First-principles data

α-cristobalite SiO2(101) with 4.9 NH2 per nm², etch step (*O)3Si(NH2) + HF(g) → (*O)3SiF + NH3(g) (HF replacing NH2, with a neighbouring group of the surface as the proton's relay), 1.63 nm² cell
functional: r²SCAN+rVV10
remark: this method missed its lab check on barriers; the surface is metastable, as it has a lower form
energy barrier from the adsorbed reactants to the transition state: 1.08 eV
energy of the transition state with respect to the infinitely separated reactants: 0.38 eV
transition-state energy relative to the adsorbed products: 1.53 eV

clean p(2×2)-reconstructed Ge(100) surface with buckled dimers, etch step (*Ge)2(*GeF)GeF → the surface without it + GeF2(g) (GeF2 leaving, with its neighbour's F; once the site has reacted with 1 F2), 1.28 nm² surface cell
functional: RPBE//r²SCAN+rVV10
remark: r2SCAN+rVV10 missed its lab check on barriers; a lower path may exist; a structure isn't fully relaxed; for the first to leave a perfect terrace; it's only for a move to another site; its electronic state is in doubt; the saddle may be that of another motion
activation energy Ea: 1.72 eV
ETS − E_products(ads): 0.19 eV